First-principles data

formula  system  functional  remark  log10 of the reaction rate per bond in 1/s from the Eyring equation at 80 °C with 1 M etchant
cleavage of the Si–Sn bond by aqueous OH⁻ in the SiH3-SnH3 cluster model of SiGeSn  1 M etchant, 3 more waters treated explicitly, associative channel  PBE0-D3(BJ)/SMD//B3LYP-D4  this method missed its lab check; the change with temperature is unreliable  3.2